Computed values

r2SCAN run on Cu4(NH3)(CN2)2 [P63mc] finished: one-dimensional rms displacement of Cu atoms at 298 K = 0.134 angstrom, one-dimensional rms displacement of C atoms at 298 K = 0.114 angstrom, one-dimensional rms displacement of N atoms at 298 K = 0.132 angstrom, one-dimensional rms displacement of H atoms at 298 K = 0.206 angstrom
r2SCAN run on Zn3B7O13F boracite finished: one-dimensional rms displacement of Zn atoms at 298 K = 0.076 angstrom, one-dimensional rms displacement of B atoms at 298 K = 0.062 angstrom, one-dimensional rms displacement of O atoms at 298 K = 0.065 angstrom, one-dimensional rms displacement of F atoms at 298 K = 0.097 angstrom
r2SCAN+rVV10 run on ordered Mg0.5Zn0.5Se [#26] finished: one-dimensional rms displacement of Mg atoms at 298 K = 0.124 angstrom, one-dimensional rms displacement of Zn atoms at 298 K = 0.124 angstrom, one-dimensional rms displacement of Se atoms at 298 K = 0.111 angstrom
r2SCAN run on K2Be(C2O4)2 [#62] finished: one-dimensional rms displacement of K atoms at 298 K = 0.140 angstrom, one-dimensional rms displacement of Be atoms at 298 K = 0.124 angstrom, one-dimensional rms displacement of C atoms at 298 K = 0.125 angstrom, one-dimensional rms displacement of O atoms at 298 K = 0.146 angstrom
r2SCAN run on Na2Tl2B10O17 [#15] finished: one-dimensional rms displacement of Na atoms at 298 K = 0.135 angstrom, one-dimensional rms displacement of Tl atoms at 298 K = 0.186 angstrom, one-dimensional rms displacement of B atoms at 298 K = 0.106 angstrom, one-dimensional rms displacement of O atoms at 298 K = 0.128 angstrom
r2SCAN run on Ta2V2C3 [#12] finished: one-dimensional rms displacement of Ta atoms at 298 K = 0.050 angstrom, one-dimensional rms displacement of V atoms at 298 K = 0.053 angstrom, one-dimensional rms displacement of C atoms at 298 K = 0.058 angstrom
r2SCAN+rVV10 run on MgAl2S4 [#166] finished: one-dimensional rms displacement of Mg atoms at 298 K = 0.107 angstrom, one-dimensional rms displacement of Al atoms at 298 K = 0.093 angstrom, one-dimensional rms displacement of S atoms at 298 K = 0.095 angstrom
r2SCAN+rVV10 run on Cu2GaAlTe4 [I-4] finished: one-dimensional rms displacement of Cu atoms at 298 K = 0.125 angstrom, one-dimensional rms displacement of Ga atoms at 298 K = 0.107 angstrom, one-dimensional rms displacement of Al atoms at 298 K = 0.106 angstrom, one-dimensional rms displacement of Te atoms at 298 K = 0.100 angstrom
r2SCAN run on GaP3O9 [P21/c] finished: one-dimensional rms displacement of Ga atoms at 298 K = 0.074 angstrom, one-dimensional rms displacement of P atoms at 298 K = 0.079 angstrom, one-dimensional rms displacement of O atoms at 298 K = 0.108 angstrom
r2SCAN+U run on Ba4Co3NbO12 [#1] finished: one-dimensional rms displacement of Ba atoms at 298 K = 0.078 angstrom, one-dimensional rms displacement of Co atoms at 298 K = 0.056 angstrom, one-dimensional rms displacement of Nb atoms at 298 K = 0.056 angstrom, one-dimensional rms displacement of O atoms at 298 K = 0.079 angstrom
r2SCAN+U run on GaMoF6 [R-3] finished: one-dimensional rms displacement of Ga atoms at 298 K = 0.075 angstrom, one-dimensional rms displacement of Mo atoms at 298 K = 0.072 angstrom, one-dimensional rms displacement of F atoms at 298 K = 0.105 angstrom
r2SCAN run on MgSbAsO6 [#163] finished: one-dimensional rms displacement of Mg atoms at 298 K = 0.079 angstrom, one-dimensional rms displacement of Sb atoms at 298 K = 0.058 angstrom, one-dimensional rms displacement of As atoms at 298 K = 0.056 angstrom, one-dimensional rms displacement of O atoms at 298 K = 0.070 angstrom
r2SCAN run on Sr2RhIrO8 [#2] finished: one-dimensional rms displacement of Sr atoms at 298 K = 0.091 angstrom, one-dimensional rms displacement of Rh atoms at 298 K = 0.073 angstrom, one-dimensional rms displacement of Ir atoms at 298 K = 0.071 angstrom, one-dimensional rms displacement of O atoms at 298 K = 0.100 angstrom
r2SCAN run on L12 Cu3Au [#221] finished: one-dimensional rms displacement of Cu atoms at 298 K = 0.089 angstrom, one-dimensional rms displacement of Au atoms at 298 K = 0.076 angstrom
r2SCAN run on ordered TiGe0.25Si1.75 [#24] finished: one-dimensional rms displacement of Ti atoms at 298 K = 0.056 angstrom, one-dimensional rms displacement of Ge atoms at 298 K = 0.068 angstrom, one-dimensional rms displacement of Si atoms at 298 K = 0.072 angstrom
r2SCAN run on BaTeO4 [#14] finished: one-dimensional rms displacement of Ba atoms at 298 K = 0.098 angstrom, one-dimensional rms displacement of Te atoms at 298 K = 0.079 angstrom, one-dimensional rms displacement of O atoms at 298 K = 0.107 angstrom
r2SCAN run on Ba3TeO6 [R-3] finished: one-dimensional rms displacement of Ba atoms at 298 K = 0.097 angstrom, one-dimensional rms displacement of Te atoms at 298 K = 0.078 angstrom, one-dimensional rms displacement of O atoms at 298 K = 0.110 angstrom
r2SCAN run on tau-boride Ti3Ni20B6 finished: one-dimensional rms displacement of Ti atoms at 298 K = 0.069 angstrom, one-dimensional rms displacement of Ni atoms at 298 K = 0.064 angstrom, one-dimensional rms displacement of B atoms at 298 K = 0.072 angstrom
r2SCAN run on Sc3As2 [Pnma] finished: one-dimensional rms displacement of Sc atoms at 298 K = 0.080 angstrom, one-dimensional rms displacement of As atoms at 298 K = 0.077 angstrom
r2SCAN run on LaRu2As2 [#139] finished: one-dimensional rms displacement of La atoms at 298 K = 0.091 angstrom, one-dimensional rms displacement of Ru atoms at 298 K = 0.105 angstrom, one-dimensional rms displacement of As atoms at 298 K = 0.098 angstrom
r2SCAN run on FeAl3Si2 [#60] finished: one-dimensional rms displacement of Fe atoms at 298 K = 0.056 angstrom, one-dimensional rms displacement of Al atoms at 298 K = 0.081 angstrom, one-dimensional rms displacement of Si atoms at 298 K = 0.077 angstrom
r2SCAN+rVV10 run on ordered Cd0.5Zn0.5Se [#156] finished: one-dimensional rms displacement of Cd atoms at 298 K = 0.142 angstrom, one-dimensional rms displacement of Zn atoms at 298 K = 0.125 angstrom, one-dimensional rms displacement of Se atoms at 298 K = 0.116 angstrom
r2SCAN+rVV10 run on Rb2AgHg2Cl8 [#12] finished: one-dimensional rms displacement of Rb atoms at 298 K = 0.162 angstrom, one-dimensional rms displacement of Ag atoms at 298 K = 0.142 angstrom, one-dimensional rms displacement of Hg atoms at 298 K = 0.182 angstrom, one-dimensional rms displacement of Cl atoms at 298 K = 0.175 angstrom
r2SCAN run on MgTa2O6 [P42/mnm] finished: one-dimensional rms displacement of Mg atoms at 298 K = 0.074 angstrom, one-dimensional rms displacement of Ta atoms at 298 K = 0.077 angstrom, one-dimensional rms displacement of O atoms at 298 K = 0.073 angstrom